Calculated properties

the reaction O2* → 2 O* on Rh(211) precovered with 1.7 (Cp) per nm² (1.78 nm² cell) was studied in rev-vdW-DF2 (remark: the search may have missed a lower arrangement of the layer), where its r‡(O–O), breaking bond equals 1.69 Å, its ν‡ (magnitude of the imaginary frequency, fixed slab) equals 399 cm⁻¹, its q_ads(TS), net Bader charge equals -0.91 e and its change in forward activation energy on including zero-point energy equals -0.03 eV.